single Al atom adsorbed on Mo(211) by PBEsol (remark: the same calculation in r2SCAN+rVV10 missed its lab check on metal adatoms) → adsorption energy relative to the free atom (negative = bound) -4.867 eV